{"compound": "the reaction Al(CH3)3* → Al(CH3)2* + CH3* on Ru(10-15) precovered with 5.9 Al per nm²", "system": "1.35 nm² cell", "method": "harmonic transition-state theory on rev-vdW-DF2", "remark": "this method missed its lab check on clean surfaces' barriers; no saddle, as the path falls straight to the products; may be too fast, as any rise to the separated fragments isn't counted; further bonds break past the saddle", "log10 of the reaction probability per collision from the gas (300 °C)": 0.0}
{"compound": "CH3CH2I* → C2H5* + I* on Mo(110) already carrying 2.9 × 10¹⁴ (CH3)3CN/cm²", "system": "1.75 nm² surface supercell", "method": "harmonic transition-state theory on optB88-vdW//rev-vdW-DF2", "remark": "the same calculation in rev-vdW-DF2 missed its lab check on clean surfaces' barriers; any barrier to entering the layer is left out", "log10 of the reaction probability per collision from the gas (300 °C, if the layer doesn't block it)": 0.0}